Task: estimate the mBEEF result for an Au_Pt center in PtSrBa (F-43m, No. 216) (on 1 of 8 sublattice sites) (remark: doubtful).
Answer: net spin moment of the cell 0.498 μB and largest spin moment on one atom 0.010 μB

Task: estimate the r2SCAN result for Ca4Zn2Al (R-3m).
Answer: energy of formation -0.16 eV/atom

Task: estimate the SevenNet-l3i5 (machine-learned potential) result for a V_F[0] center (site 3 of 3) in a sheet of HfSn2F8 (33-atom cell, μ_i = μ_i(pure element)).
Answer: defect formation energy 4.01 eV

Task: estimate the PBEsol result for the (110) surface of RhPdNiAl (F-43m) (6.3 Å film).
Answer: mean distance to the nearest neighbour 2.503 Å, distance between the film's outermost nuclei 4.261 Å and shortest distance between two atoms 2.460 Å

Task: estimate the rVV10 result for a V_S[0] center (site 1 of 3) in PtTiS3Se (Cm, No. 8) (calculated in a cell of 36 atoms).
Answer: calculated gap between filled and empty levels 0.212 eV

Q: What does HISS give for the (10-10) surface of TiNb2Ru3 (P-3m1) (7.6 Å film)?
A: The calculated band gap is 0.00 eV.

Q: What does r2SCAN+D3(BJ) give for a Sc_Ti center in orthorhombic calcium titanium oxide (Pnma, No. 62) (on 1 of 8 sublattice sites)?
A: The substitution energy is 2.18 eV.

Q: What does PBEsol give for Sr2SbBr (I4_1/amd, No. 141)?
A: The calculated smallest direct gap is 0.793 eV.

Q: What does HSE06 give for Sc3GeTe2 (Fddd, No. 70)?
A: The density of states within about 0.4 eV of the Fermi level is 0.341 states/eV per atom.

Task: estimate the MS-PBEl result for Ag3AuMg (110) (Cmcm, No. 63) (7.9 Å thick film) (remark: doubtful: it includes the strain energy of another functional's geometry).
Answer: surface energy 1.09 J/m2

Task: estimate the rev-vdW-DF2 result for Ru3PtPd2Si3 (Pm).
Answer: density of states within about 0.4 eV of the Fermi level 0.703 states/eV per atom

Task: estimate the HSE06 result for a Pb_W center in tungsten monoboride (C2/c, No. 15) (on 1 of 14 sublattice sites).
Answer: density of states within about 0.4 eV of the Fermi level 0.320 states/eV per atom

Q: What does LDA give for La8P3Se5 (R-3m)?
A: The density of states within about 0.4 eV of the Fermi level is 0.384 states/eV per atom.

Task: estimate the HSE06 result for Pd5Ir (11-20) (P-6m2, No. 187) (4.1 Å thick film).
Answer: calculated band gap 0.00 eV

Q: What does PET-OMAD-S (machine-learned potential) give for the (100) surface of Zr2TaSi2 (P4/mbm) (17.1 Å film)?
A: The surface energy is 2.53 J/m2.

Q: What does r2SCAN give for a Zn_In center (next to 2 S and 2 Se) in In5AgS4Se4 (P-42m, No. 111) (on 1 of 10 sublattice sites) (remark: doubtful)?
A: The net spin moment of the cell is 0.092 μB and the largest spin moment on one atom is 0.035 μB.

Task: estimate the r2SCAN result for NiPd6Co2 (001) (Fmmm, No. 69) (11.4 Å thick film).
Answer: work function 4.85 eV

Task: estimate the PBEsol result for In4Au3SnBi (P3m1).
Answer: density of states within about 0.4 eV of the Fermi level 0.363 states/eV per atom

Task: estimate the HISS result for a V_Pr[0] center in PrBa2SbO6 (R-3, No. 148) (calculated in a cell of 40 atoms).
Answer: calculated gap between filled and empty levels 3.498 eV, net spin moment of the cell 3 μB and largest spin moment on one atom 1.025 μB

Q: What does LDA give for zirconium carbosulfide MAX phase (11-20) (8.5 Å thick film)?
A: The density of states within about 0.2 eV of the Fermi level is 0.479 states/eV per atom.

Q: What does r2SCAN+rVV10 give for a Mn_Au center in Au2Nb (P6/mmm, No. 191) (on 1 of 18 sublattice sites) (remark: doubtful)?
A: The net spin moment of the cell is 3.029 μB.

Task: estimate the PBEsol+DMFT result for Ni2TiSiGe (Fmm2, No. 42).
Answer: largest lasting moment of a d shell in the paramagnet 0.190 μB, largest instantaneous moment of a d shell 1.643 μB and mass enhancement of the quasiparticles 1.254

Task: estimate the r2SCAN result for a Fe_Mn center in Pt4MnLa2Si3 (P-4m2, No. 115) (on 1 of 4 sublattice sites) (remark: not the ground state).
Answer: density of states within about 0.4 eV of the Fermi level 0.543 states/eV per atom, spin polarisation near the Fermi level -9.50 %, net spin moment of the cell 15.75 μB and largest spin moment on one atom 4.038 μB

Q: What does PBEsol give for a (001) thin film of Ti2HfSb (thickness: approx. 8 Å, indexing: ordered cell, substitution: Ta for outermost Ti)?
A: The mean distance to the nearest neighbour is 2.786 Å, the height between the outermost atoms is 6.607 Å and the distance from a replaced site to the nearest atom of the rest of the film is 2.659 Å.